optB88-vdW predicts that a neutral Sr vacancy in Sr6Mg2N [Fm-3m] (36-atom cell) has a density of states within about 0.4 eV of the Fermi level of 0.956 states/eV per atom.